First-principles data

## Tl2Mg(CO3)2 in R-3
r2SCAN+rVV10 results
theoretical density: 5.85 g cm⁻³
ΔE vs. competing phases: 4 meV per atom
cohesive energy: 5.25 eV atom⁻¹

## BaCl2 in No. 225
r2SCAN+U results
theoretical density: 3.60 g cm⁻³
ΔE vs. competing phases: 465 meV per atom
experimental value: BaCl2 (α, monoclinic): density = 3.856 g/cm³ (297 K)